First-principles data

Task: estimate the r2SCAN+rVV10 result for the etch step (*Ge)2(*GeCl)SiCl + Cl(g) → (*Ge)(*GeCl)SiCl2 + *Ge• (Cl• breaking the Si-Ge back bond, from the Si side; Ge in place of three of the site's Si neighbours) on Si(100)(2×1)-Cl, one Cl atop each dimer atom (surface unit cell of 1.18 nm²) (remark: its electronic state is in doubt).
Answer: length of the new Si-Cl bond in the product 2.07 Å

Q: What does r2SCAN with semicore states give for an In atom (bonded to 5 O at 2.08 to 2.16 Å) in amorphous 3:2:1 indium-gallium-zinc oxide (quenched sample no. 6, free of defects) (remark: such values missed their lab check, which had only other elements; a learned potential made the glass)?
A: The quadrupole coupling C_Q of ¹¹⁵In is -141 MHz.

Task: estimate the LAK on r2SCAN geometries result for α-Ga2O3 (R-3c) with Hf at 3.12% of the Ga positions and a dopant density of 1.3 × 10²¹ /cm³ (neutral dopants arranged periodically, fixed undoped r2SCAN cell, without spin-orbit interaction) (remark: not checked against measurements).
Answer: Fermi level above the conduction band edge (undoped host with as many electrons in jellium) 1.261 eV

Task: estimate the r2SCAN ΔSCF on r2SCAN+rVV10 geometries result for a surface Cu atom (bonded to 8 Cu, and to Cl of the adsorbate; 0.1 Å above the adsorbate-free surface's top heavy atom; one of 6 alike) beside reacted SiCl4 (split into Cl3Si (on Cu) and Cl (on Cu)) on bare Cu(100) slab (θ = 0.99 nm⁻²) (remark: its lab check passed, but had no case like this; other products may be lower).
Answer: core-level Cu 2p3/2 binding energy (from the Fermi level, calibrated to one measured line) 932.49 eV, core-level Cu 2p3/2 binding-energy shift (relative to the substrate's own line) -0.31 eV, initial-state part of the Cu 2p3/2 shift (relative to the substrate's own line) -0.57 eV and final-state (screening) part of the Cu 2p3/2 shift (relative to the substrate's own line) 0.26 eV